First-principles data

* BaSrZrO₄ (space group #63): rigid-ion Morse (force field) (remark: doubtful: the cell and its end members may not have kept one structure) ΔE_mix vs. I4/mmm Sr₂ZrO₄ and I4/mmm Ba₂ZrO₄ 7.914 meV per atom
* TiNbRu₂ (space group #225): rev-vdW-DF2 N(E) within ~0.4 eV of EF 0.868 states/eV per atom
* PtNi₂Cu₂Al₅ (space group #156): EAM (force field) lowest optical-branch frequency at the BZ center (negative for an imaginary mode) 52.82 cm^-1
* TaZrN, (100) thin film, around 8 angstroms thick, outermost zirconium swapped out for aluminum: AM05 workfunction 3.96 eV
* SnSi₅Ge₆ (space group #6): HSE06@PBE calculated max. energy gap near EF 0.858 eV, calculated HOMO-LUMO gap 0.858 eV
* ordered Ge₀.₅Si₀.₅O₂ (space group #113): LDA unit-cell edge length a 4.269 angstrom, lattice constant c 5.555 angstrom, crystal density 5.404 g/cc, nearest-neighbor distance averaged over all atoms 1.787 angstrom, minimum atomic pair distance r_min 1.771 angstrom
* MgZn₂Cd₃O₆ (space group #156): AM05 (remark: doubtful: it includes the strain energy of another functional's geometry) ΔE_mix vs. P3m1 MgZn₅O₆ and P3m1 MgCd₅O₆ 38.66 meV per atom
* beta-Sn₃N₄ (space group #176), (0001) face, t_film = 5.2 Å: r²SCAN γ_surf 1.85 J/m²
* ordered ZnSe₀.₂Te₀.₈ (space group #160), (11-20) face, t_film = 8.5 Å: WC calculated band gap Eg 1.95 eV
* AlGa₂BN₄ (space group #38): GGA-PBEsol formation energy per atom -0.80 eV per atom
* chalcopyrite LiGaTe₂, (110) face, t_film = 6.8 Å: GGA-PBE nearest-neighbor distance averaged over all atoms 2.619 angstrom, separation of the film's two opposite outermost atomic planes 5.188 angstrom, minimum atomic pair distance r_min 2.498 angstrom
* BaSrTiSnO₆ (space group #82), (100) face, t_film = 11.3 Å: GGA-PBEsol electron affinity χ 3.61 eV
* NaTaO₃ (space group #63), (100) face, t_film = 10.8 Å: GGA-PBE nearest-neighbor distance averaged over all atoms 1.978 angstrom, separation of the film's two opposite outermost atomic planes 9.778 angstrom, minimum atomic pair distance r_min 1.791 angstrom
* Ga₂NP (space group #31), (100) face, t_film = 7.0 Å: GGA-PBEsol nearest-neighbor distance averaged over all atoms 1.995 angstrom, separation of the film's two opposite outermost atomic planes 6.306 angstrom, minimum atomic pair distance r_min 1.855 angstrom
* ordered Mg₀.₅Zn₀.₅GeO₃ (space group #146), Mg_Zn[0], 40 atoms per supercell: GGA-PBEsol mean radial displacement of the defect's first coordination shell (positive outward) -0.015 angstrom, maximum host-atom displacement 0.023 angstrom
* MgAl (space group #227), (001) face, t_film = 4.2 Å: GGA-PBEsol γ_surf 0.96 J/m²
* NaBiTi₂O₆ (space group #12), F_O (3-fold site), substitution level 1/18: SevenNet-0+D3(BJ) (machine-learned potential) substitutional energy -0.27 eV
* ordered Hf₀.₅Zr₀.₅ (space group #166), Vac_Hf[0], 32 atoms per supercell: GGA-PBEsol N(E) within ~0.4 eV of EF 1.399 states/eV per atom
* MoSSe (space group P63mc), sheet, 3 layers: PBE+D3(BJ) (remark: doubtful) ionization energy 3.84 eV
* L12 LaPb₃: WC (remark: doubtful) mean Fermi velocity ⟨vF⟩ 4.946 10⁵ m/s
* Sb₂STe₂ (space group #160), 2D form, 2 monolayers: r2SCAN+D3(BJ) (remark: doubtful) ionization energy 5.79 eV
* Ti, (11-20) thin film, around 7 angstroms thick, outermost titanium swapped out for tantalum: GGA-PBE N(E) within ~0.2 eV of EF 1.420 states/eV per atom
* KIF4 (space group Fmmm), Te substituting for I, 1 in 4: LDA net μ_spin per cell 1 μB, maximum local spin moment 0.634 μB
* ZrTiCu2 (space group Cm): GGA-PBEsol N(E) within ~0.4 eV of EF 1.069 states/eV per atom
* B3 MgSe, (110) face, t_film = 6.3 Å: HSE06@PBE ionization energy 6.60 eV
* rutile HfO₂ (space group #136), (110) face, t_film = 13.8 Å: r2SCAN+rVV10 calculated band gap Eg 4.22 eV [measured: bulk HfO2 (phase not stated): band gap 5.8 eV]
* FeB-type HfSi: GGA-PBE formation energy per atom -0.81 eV per atom [measured: formation enthalpy -34 kcal/mol, or -0.737 eV/atom (298 K, listed as formation energy)]
* phenacite-type Ge₃N₄, (0001) face, t_film = 7.7 Å: PBEsol+D3 (remark: doubtful: it includes the strain energy of another functional's geometry) γ_surf 2.37 J/m²
* NaAg₂ (space group #227): GGA-PBE N(E) within ~0.4 eV of EF 0.289 states/eV per atom
* ordered Ga₀.₂₅Al₀.₇₅P₀.₇₅As₀.₂₅ (space group #25), Vac_Ga[0], 32 atoms per supercell: GGA-PBE mean radial displacement of the defect's first coordination shell (positive outward) -0.015 angstrom, maximum host-atom displacement 0.051 angstrom
* ZrTaCN (space group R3m), neutral H interstitial, 28-atom cell, from the pure elements: vdW-DF2 (remark: doubtful: it includes the strain energy of another functional's geometry) formation enthalpy 1.86 eV
* TiFeB₂ (space group #31), (100) face, t_film = 6.0 Å: PET-OMat-S (machine-learned potential) (remark: not the ground state) γ_surf 3.01 J/m²